Computed values

With rSCAN, we obtain for BiH4Li4 (I4/m) a V/N of 11.1 Å³ per atom. Calculations on C2MoTa (R-3m) with revPBE yield a density of states N(E) averaged over approximately E_F ± 0.2 eV of 0.454 states/eV per atom and an average Fermi velocity of 5.595 10⁵ m/s. Experimentally, unstrained Fe (Im-3m) has a saturation moment per atom of 2.2 μB (bulk). Calculations on Fe (Im-3m) (+0.8% (001) biaxial strain) with DFT-LDA yield a net magnetization of 1.99 Bohr magnetons per atom. With DFT (PBEsol), we obtain for ordered Zr0.75Ti0.25Si (Pm) a ΔH_f of -0.96 eV per atom.